amorphous In-Ga-O with In:Ga = 2:1, 24 Ga atoms, pristine structure from quench run 8 | HSE06 on r2SCAN geometries (remark: such values missed their lab check; a learned potential made the glass) | site-averaged absolute value of C_Q for ⁷¹Ga (all Ga sites) 15.5 MHz | ⁷¹Ga QCC C_Q (mean magnitude over the 10 atoms with oxygen coordination number 4) 15.2 MHz | ⁷¹Ga QCC C_Q (mean magnitude over the 12 atoms with oxygen coordination number 5) 14.3 MHz